First-principles data

Crystal; Space group; Method; d_min(K–first shell) [Å]; Longest K–neighbour distance in the first coordination sphere [Å]
Na4K2I5Cl; C2/m; hybrid DFT (HSE06); 3.090; 3.486